With DFT (r2SCAN), we obtain for a Zn atom (bonded to 4 O at 1.95 to 2.03 Å) in amorphous gallium-zinc oxide (1:5 Ga:Zn) (defect-free, quenched sample 7) (remark: such values missed their lab check; a learned potential made the glass) a ⁶⁷Zn quadrupolar coupling constant C_Q of 11.4 MHz and a quadrupole asymmetry parameter η of 0.66.